Calculations on the reaction MoO2Cl2 → MoOCl2* + O* at a full inhibitor layer of acetic acid (bound by AcOH → C2H3O* + O* + ½ H2; 3.9 per nm²) on bare Mo(110) (1.54 nm² cell, gas at 10 Pa) with transition-state theory on optB88-vdW//r2SCAN+rVV10 (remark: not checked against measurements; its electronic state is in doubt; with estimated vibrations) yield a Arrhenius activation energy of the reaction from the adsorbed state (400 °C) of 0.13 eV, a log10 of the rate constant of the reaction from the adsorbed state in s⁻¹ (400 °C) of 12.3, a log10 of the reverse rate constant in s⁻¹ (400 °C) of 8.7 and a log10 of the forward rate per site in s⁻¹, ignoring the reverse reaction (400 °C) of 4.2. Calculations on the gas-phase dissociative electron attachment e⁻ + Ni(CO)3(NCMe) → Ni(CO)3⁻ + MeCN (NCMe: acetonitrile) with B2GP-PLYP-D3(BJ)//ωB97X-D3(BJ) (remark: not checked against measurements; the double hybrid and the other functionals disagree; spin-contaminated) yield a thermochemical threshold energy at 0 K of 0.26 eV. Calculations on a Ru(Ta) center in Ta in Im-3m with PBEsol + defect scattering theory yield a residual resistivity in the dilute limit of 1.75 μΩ cm per at.%. Calculations on gaseous NiCl2(cod) (name: dichloro(1,5-cyclooctadiene)nickel) with ωB97M-V//ωB97X-D3(BJ) (remark: not checked against measurements; the double hybrid and the other functionals disagree) yield an anion vertical detachment energy of 2.64 eV. With r2SCAN, we obtain for H interstitial in a TiN(111)/monoclinic HfO2(001)/TiN(111) stack (in m-HfO2, 8.2 Å from the electrode surface plane at interface 1, areal density 6.3×10¹³ cm⁻²) (remark: one site in one model; only one void was searched; not checked against measurements) a formation energy at the electrode's Fermi level (against H2 molecules) of 0.54 eV. With HSE06 (relaxed in HSE06), we obtain for interstitial H in amorphous Ga-Zn-O with an Ga/Zn atomic ratio of 5/1 (Fermi energy at EC, chemical potential set by ½H2) (remark: a learned potential made the glass; not checked against measurements) a standard deviation over samples of the formation energy at the most stable site (charge +1) of 0.27 eV and a standard deviation over samples of the formation energy at the most stable site (charge -1, counting only the hydride at -1) of 0.16 eV. With B3LYP-D4/C-PCM, we obtain for the first transition state in the aqueous cleavage of the Si-O bond of SiH(OH)2-OSiH3 (a cluster model of hydrogen silsesquioxane) by OH⁻ (3 further explicit waters, etchant at 1 mol/L, associative path; at this point: Si-O forms) a Si-O distance (bond to the leaving group) of 1.678 Å, a magnitude of the imaginary frequency of 130 cm-1, a Si-O distance (forming bond) of 2.478 Å and an angle between the forming bond and the bond to the leaving group of 175 degrees. With DD-RSH-CAM, we obtain for a Zn(Ti) center in macedonite (PbTiO3) (remark: may be too deep; a charge may not be stable) a transition level above valence band (0/-1) of 0.44 eV, a transition level below conduction band (0/-1) of 3.44 eV, a transition level above valence band (-1/-2) of 0.56 eV and a transition level below conduction band (-1/-2) of 3.32 eV. Calculations on an O atom (bonded to 2 In and 1 Ga; 3.93 Å from the defect) at interstitial H (charge -1; as a hydroxyl; nearest metals Zn at 2.3 Å, Zn at 2.4 Å, Ga at 2.5 Å, In at 2.7 Å and In at 3.0 Å) in a-InGaZnO (In:Ga:Zn = 1:2:1) with r2SCAN (remark: such values missed their lab check; a learned potential made the glass; metals trap two of the electrons, and in HSE06 such forms are almost never as stable as charge +1; the sign means little, as η is near 1) yield a quadrupole coupling C_Q of ¹⁷O of 4.34 MHz and a field-gradient asymmetry η of 0.93. Calculations on polar o-HfO2 co-doped on the cation sublattice with Lu (6.25%) and Nb (6.25%) (unstressed, disorder represented by a single Hf28Lu2Nb2O64 quasirandom cell) with LDA (remark: not checked against measurements) yield a lattice constant a of 5.184 Å, a lattice constant b of 4.981 Å and a lattice constant c of 5.002 Å. Calculations on an O atom (bonded to 3 In and 1 Ga; 3.57 Å from the defect) at an O vacancy holding one H (charge +1; as H on metal; the missing O was bonded to 1 In, 1 Ga and 1 Zn; nearest metals Ga at 2.0 Å, In at 2.3 Å, Zn at 2.5 Å, Ga at 2.8 Å and Ga at 3.2 Å) in amorphous InGaZnO4 with HSE06 on r2SCAN geometries (remark: such values missed their lab check; a learned potential made the glass) yield a quadrupole coupling C_Q of ¹⁷O of 2.30 MHz. With r2SCAN+rVV10, we obtain for a free-standing (001) film of 2 cation layers cut from polar orthorhombic (Pca21) Hf0.5Zr0.5O2 (polar axis c, Hf and Zr in alternate planes, with 1 × (OH⁻ added on the positive face and H⁺ added on the negative face) per 26 Å² cell) (remark: not checked against measurements; it may have no barrier to the lower form; only metastable) a mean cation Bader charge in cation layer 1 (counted from the polarization's positive face) of 2.62 e and a mean cation Bader charge in cation layer 2 (counted from the polarization's positive face) of 2.62 e. Calculations on the initial uptake of bis(ethylcyclopentadienyl)ruthenium after the inhibitor 3-hexyne (100 Pa; a full layer wherever it stays) on bare Cu(111) versus methylated amorphous SiO2 (a model of SiOCH), with 2.8 Si-CH3 and 1.4 OH per nm² (under 10 Pa of precursor) with transition-state theory on optB88-vdW//r2SCAN+rVV10 (no better than guessing on published processes) (remark: r2SCAN+rVV10 missed its lab check on sticking probabilities; first steps on ideal surfaces, not a film's selectivity; one patch of a glass that a learned potential made; the limits are for a further step that takes 1 s or no time; the slab may have a lower form; this approach missed its lab check on selectivity; uptake on Cu(111) is rough; uptake on SiOCH may be too high) yield a lower limit of log10 of the uptake rate on Cu(111) over that on SiOCH (150 °C) of 9.4, a lower limit of log10 of the uptake rate on Cu(111) over that on SiOCH (250 °C) of 9.8, a lower limit of log10 of the uptake rate on Cu(111) over that on SiOCH (350 °C) of 7.6, a upper limit of log10 of the uptake rate on Cu(111) over that on SiOCH (150 °C) of 18.1, a upper limit of log10 of the uptake rate on Cu(111) over that on SiOCH (250 °C) of 13.2 and a upper limit of log10 of the uptake rate on Cu(111) over that on SiOCH (350 °C) of 10.4. Calculations on 6-atom Al nanocluster on adsorbate-free beta-Si3N4(0001) (most stable configuration found, no reaction with the surface) with HSE06+D3(BJ)//r2SCAN+rVV10 (remark: the same calculation in r2SCAN+rVV10 missed its lab check; the surface is metastable, as it has a lower form; the flat form isn't level) yield a binding energy per atom against free atoms (positive if bound) of 4.60 eV and an energy to split into adsorbed clusters of 4 and 2 atoms of 0.59 eV. Calculations on a surface Ru atom (bonded to 9 Ru, and to O of the adsorbate; level with the adsorbate-free surface's top heavy atom; one of 2 alike) beside the adsorbed product of the step OMe* → H2C=O* + H* (earlier: OMe is adsorbed alone) on bare Ru(0001) (coverage 0.99 per nm²) with RPBE ΔSCF on r2SCAN+rVV10 geometries (remark: the product may have lower forms) yield a core-level Ru 3d5/2 binding energy (from the Fermi level, calibrated to one measured line) of 279.81 eV and a core-level Ru 3d5/2 binding-energy shift (relative to the substrate's own line) of -0.19 eV. With B3LYP-D4/C-PCM, we obtain for the intermediate in the aqueous cleavage of the Ge-H bond of Ge(GeH3)(OH)2-H (a cluster model of germanium) by water (3 further explicit waters, in pure water, associative path; at this point: adduct) a Ge-H distance (bond to the leaving group) of 1.542 Å. With TASK, we obtain for a regular Si-Si bond with added F near the interface of SiO2 on Si(001) (model 3) (1.6 Å into the Si from interface 1) (remark: one site in one model; one charge is only metastable; the passivant doesn't stay bonded at the defect; the defect moves or rebonds away from this site; the same calculation in HSE06 missed its lab check) a transition level above valence band of Si (+1/0) of -0.17 eV. Calculations on a bilayer of α-In2Se3 (fourfold side down) on α-In2Se3 (fourfold side up) midway between AcBbA BcCaB and AcBbA CaAbC stacking (under a vertical pressure of 8 GPa, sites lettered from the bottom, anions in capitals) with HSE06-D3(BJ) on r2SCAN+rVV10 geometries (remark: not checked against measurements; a layer's own planes slip at some shifts, so it may keep its form only by symmetry; the stacking is a saddle in r2SCAN+rVV10 once the layers' own planes may shear; sensitive to the layer spacing, which this method didn't relax) yield an energy (enthalpy) relative to AcBbA BcCaB stacking of 111.39 meV per unit cell. With PBEsol ΔSCF on r2SCAN+rVV10 geometries, we obtain for an Al atom (bonded to 3 N, and to O of the surface) of intact adsorbed Al(NMe2)3 on amorphous SiO2 surface at a coverage of 4.1 OH per nm² (at a coverage of 0.69/nm²) (remark: its lab check passed, but had no case like this; one small patch, and a learned potential made the glass; the surface is metastable, as it has a lower form; its calibration, in a metal, may not carry over; at best metastable, as a reacted form is lower) a core-level Al 2p3/2 binding energy (from the vacuum level of the adsorbate-free surface, calibrated to one measured line) of 79.20 eV. With LAK ΔSCF on r2SCAN geometries, we obtain for a Hf atom (bonded to 4 O at 1.95 to 2.21 Å and 2 W at 2.87 to 3.38 Å; 2.7 Å into the amorphous HfO2 from the electrode's outer plane) in a stack of W/a-HfO2/W junction with (110)-oriented electrodes (remark: atoms' shifts narrowly missed their lab check; one small model of the interface; the stack has a lower, rebuilt form; a final state screened by an electron from the metal, up to 1 eV under the poorly screened one; the oxide's binding energies are probably too high) a difference of the Hf 4f binding energy from that of gaseous HfF4 (the solid's counted from the Fermi level, and the gas's from the vacuum level) of -9.58 eV. Calculations on the C54 TiSi2(001) / 4 atomic planes of bcc Ta(110) / bcc Mo(110) junction (layer sequence from the bottom, lattice-matched with 6:15:16 surface cells, maximum strain of 4%, close-packed rows rotated 1° and 0°, each relative to the crystal below, lattice parameters a < b < c) with LAK + Landauer transport (remark: the same calculation in r2SCAN missed its lab check on sharp joins of pure metals; an idealized interface; may not be converged) yield a specific resistance of 2.88 fΩ m², a mean electron reflection probability (incident from the lower TiSi2) of 56.4 %, a mean electron reflection probability (incident from the upper Mo) of 78.3 % and a Landauer conductance per area of 0.2340 ×10¹⁵ S/m². Calculations on the gas-phase reaction AlH2(CH2CHCH2) → AlH2 + CH2CHCH2 with a collision-limit estimate on r2SCAN-D4//PBE0-D3(BJ) with Lindemann falloff (remark: not checked against measurements) yield a log10 of an upper bound on the rate constant in s⁻¹ (300 °C, in 100 Pa of N2) of -6.4. Calculations on the aqueous cleavage of the Ge-O bond of GeCl2(OH)-OGeH3 (a cluster model of GeO2) by HF (3 further explicit waters, etchant at 1 mol/L, associative path) with ωB97M-V/SMD//B3LYP-D4 (remark: this method missed its lab check; the vibrations don't confirm a saddle) yield a gas-phase electronic part of the Gibbs energy barrier at 25 °C of -48.2 kJ/mol, a continuum solvation part of the Gibbs energy barrier at 25 °C of 30.6 kJ/mol, a zero-point part of the Gibbs energy barrier at 25 °C of 6.8 kJ/mol, a thermal enthalpy part of the Gibbs energy barrier at 25 °C of 1.0 kJ/mol and an entropic (-TΔS) part of the Gibbs energy barrier at 25 °C of 50.7 kJ/mol. Calculations on a Ga atom (with a share of the trapped electrons; neighbours O at 1.84, 1.87 and 1.93 Å; nearest metal Ga at 2.37 Å; 5.21 Å from the defect) at an O vacancy holding one H (charge -1; as H on metal; the missing O was bonded to 1 Ga and 3 Zn; nearest metals Ga at 1.8 Å, Zn at 1.9 Å, Zn at 2.2 Å, Zn at 2.6 Å and Zn at 3.3 Å) in a-InGaZnO (In:Ga:Zn = 1:3:6) with HSE06 on r2SCAN geometries (remark: such values missed their lab check; a learned potential made the glass; metals trap two of the electrons, and in HSE06 such forms are almost never as stable as charge +1; the sign means little, as η is near 1) yield a quadrupole coupling C_Q of ⁷¹Ga of 18.1 MHz and a field-gradient asymmetry η of 0.95.